First-principles data

Formula  Space group  Case  Functional  E<sub>vac</sub> − E<sub>F</sub> [eV]
intermetallic Hf<sub>5</sub>AlPb<sub>2</sub>  I4/mcm  (101) face, film thickness 7.4 Å  HSE  3.6